* shorted capacitor of wurtzite Al0.67Sc0.33N (0001) on Pt(111) and under Hf-ended HfN(111), 8 cation planes thick, ordered alloy with zigzag chains of the rarer cation, fcc Pt and rock-salt HfN strained to fit the film, abrupt single-domain model, polarized away from the top interface, at the interface that the polarization points away from: r²SCAN+rVV10 (remark: not checked against measurements) areal density of contacts between nitrogen in the film and hafnium in the electrode 10.9 per nm², min. contact length (film N to electrode Hf) 2.07 Å, average N(film)–Hf(electrode) bond length 2.09 Å, areal density of contacts between scandium in the film and hafnium in the electrode 10.9 per nm², min. contact length (film Sc to electrode Hf) 3.21 Å, average Sc(film)–Hf(electrode) bond length 3.21 Å